Computed values

We ran r2SCAN on HSE06 geometries on Au on Si's site in 3C-SiC in F-43m (3C polytype, charge 0, spin 3/2, about Td symmetry, nucleus: C with 3 Si at 1.85 Å and 1 Au at 2.12 Å, 2.12 Å from the atom with the most spin, mean of 4 alike) (remark: in a test radical the isotropic part was over 25% off the all-electron value) and found that its carbon-13 contact hyperfine coupling is 19.5 MHz and its b(¹³C) (where A∥ = a + 2b) is 10.7 MHz.

We ran r2SCAN on HSE06 geometries on Sn_C–Be_C in C in No. 227 (charge -1, spin 1/2, about C3v symmetry, nucleus: C with 4 C at 1.54 to 1.57 Å, 2.4 Å from the atom with the most spin, mean of 3 alike) (remark: in a test radical the isotropic part was over 25% off the all-electron value) and found that its carbon-13 contact hyperfine coupling is 21.1 MHz and its b(¹³C) (where A∥ = a + 2b) is 0.78 MHz.